Calculations on Li2Sr3Mg2Al2N6 (space group Cm) with DFT-HSE06 yield a computed band-gap energy of 3.1 eV.
Calculations on rhombohedral Ba8AuTa15O24(PO4)16 (space group R3) with DFT-HSE06 yield a computed band-gap energy of 2.9 eV.